Simulation summary

Within harmonic transition-state theory on r2SCAN+rVV10//rev-vdW-DF2, the surface step BHOC(CF3)(CHC(CF3)(O))* → BOC(CF3)(CHC(CF3)(O))* + H* on the Rh(111) surface (remark: the same calculation in rev-vdW-DF2 missed its lab check on barriers; the slab's lower magnetic state isn't used) is found to have a log10(k_rev/s⁻¹) at 300 °C, per site at unit coverages of 12.0.
the elementary step Si2H6* → SiH3SiH2* + H* on (CH3)3CN-covered Mo(110) with 2.9 preadsorbed (CH3)3CN per nm² (1.75 nm² surface supercell) was studied in harmonic transition-state theory on optB88-vdW//rev-vdW-DF2 (remark: the same calculation in rev-vdW-DF2 missed its lab check on clean surfaces' barriers; an adsorbed state may be short-lived; the saddle is mainly another motion than the bond's breaking), where its log10(k_rev/s⁻¹) at 300 °C, per site at unit coverages equals -11.0.
Within harmonic transition-state theory on RPBE//rev-vdW-DF2, the reaction BHF2* → BF2* + H* on Ru(0001) is found to have a log10(k_rev/s⁻¹) at 300 °C, per site at unit coverages of 11.9 and a log10 of the reactive uptake coefficient per gas-surface collision at T = 300 °C of -0.1.
CHNH2(ads) → CHNH(ads) + H(ads) on Si-terminated tetragonal MoSi2(112) was studied in harmonic transition-state theory on optB88-vdW//rev-vdW-DF2 (remark: the same calculation in rev-vdW-DF2 missed its lab check on barriers), where its log10(k_rev/s⁻¹) at 300 °C, per site at unit coverages equals 1.8.
Within harmonic transition-state theory on r2SCAN+rVV10//rev-vdW-DF2, the decomposition of adsorbed Mo(NH2)(CO) to adsorbed Mo(NH2) and CO over the Mo/N-terminated (001) surface of β-Mo2N (remark: the same calculation in rev-vdW-DF2 missed its lab check on barriers; a lower minimum than the products' lies just after the saddle) is found to have a log10(k_rev/s⁻¹) at 300 °C, per site at unit coverages of 10.7.
the surface reaction Si3H8(ads) + F(ads) → SiH3SiH2SiH2(ads) + HF(ads) on Si-terminated C49 TiSi2(021) (a < c < b setting) was studied in harmonic transition-state theory on optB88-vdW//rev-vdW-DF2 (remark: the same calculation in rev-vdW-DF2 missed its lab check on barriers; the surface itself rearranges; a lower path, on which other bonds change too, may exist; a much lower path may exist), where its log10(k_rev/s⁻¹) at 300 °C, per site at unit coverages equals 0.5.
the decomposition of chemisorbed or physisorbed Al(CH3)2Cl2 to surface-bound Al(CH3)2Cl and Cl on Al/Co-terminated CoAl(110) was studied in harmonic transition-state theory on r2SCAN+rVV10//rev-vdW-DF2 (remark: the same calculation in rev-vdW-DF2 missed its lab check on barriers; the slab's lower magnetic state isn't used), where its log10(k_rev/s⁻¹) at 300 °C, per site at unit coverages equals 11.3.